First-principles data

Calculations on CS2 (Cmce) with HSE06+BSE yield a 50th-percentile optical transition energy of 7.111 eV.
With r2SCAN+D3(BJ), we obtain for Sc<sub>3</sub>SbSe<sub>2</sub>Te<sub>4</sub> (Pm) a 50th-percentile optical transition energy of 3.252 eV.
Calculations on Ga<sub>3</sub>Cd<sub>3</sub>Si<sub>2</sub>SbO<sub>14</sub> (P321) with LAK yield a 50th-percentile optical transition energy of 10.87 eV.
Calculations on γ-Ge3N4 (Fd-3m) with mBJ yield a 50th-percentile optical transition energy of 9.422 eV.
With r2SCAN+rVV10, we obtain for 4H-stannic sulfide a 50th-percentile optical transition energy of 5.810 eV.
Calculations on HgAgS (Ima2) with r2SCAN+D3(BJ) yield a 50th-percentile optical transition energy of 3.754 eV.
With DFT (r2SCAN), we obtain for In2TaNbO8 (P2) a 50th-percentile optical transition energy of 7.854 eV.
Calculations on AlLaSe<sub>2</sub> (Cm) (pressurized to 1.5 GPa) with MS2 yield a 50th-percentile optical transition energy of 3.253 eV.